First-principles data

| Crystal | Method | Result |
|---|---|---|
| Zr₃Si₂ on a silicon(001) substrate, with Al segregation | r2SCAN | γ_int 0.82 J m-2 |
| rhombohedral boron subphosphide (10-11)/tetragonal Cs₂HgO₂(001) | r2SCAN+rVV10 | work of separation 0.28 J m-2; smallest cross-interface atomic separation 3.87 angstrom; interface dipole potential step ΔV 2.26 eV |